AlCuNb (110) surface [I4mm], 16.2 Å film by DFT (r2SCAN) -> work function φ 4.20 eV
Zr4N5, thin (100)-oriented layer, about 11 Å thick, with P for the outermost N by DFT (r2SCAN) -> work function φ 4.22 eV
Pt2Ni3Al5 [P4/mmm], (101) surface, 5.8 Å film by BEEF-vdW -> work function φ 4.39 eV
Mn2CoZn, (110) film, about 8 Å thick, with Ge for the outermost Zn by DFT (r2SCAN) (remark: doubtful) -> work function φ 4.56 eV
ZrScSe, thin (101)-oriented layer, about 10 Å thick (on the ordered crystal's own axes), with Y for the outermost Sc by DFT (r2SCAN) -> work function φ 3.25 eV
PdTa8 (100) surface [I4/mmm], 19.3 Å film by HISS -> work function φ 3.81 eV
Ga2CuTi6 (10-10) surface [P-62m], 6.3 Å film by DFT (r2SCAN) -> work function φ 4.17 eV
Ti2PdN [P63/mmc], (11-20) surface, 5.9 Å film by hybrid DFT (HSE06) -> work function φ 3.36 eV